gaseous Fe(iPr-amd)2, name: bis(N,N'-diisopropylacetamidinato)iron by ωB97X-D3(BJ) → zero-point energy 13.355 eV
gaseous Zr(OMe)4(NCMe)⁻, doublet, rearranged, anion of: (acetonitrile)tetramethoxozirconium by ωB97X-D3(BJ) → zero-point energy 5.716 eV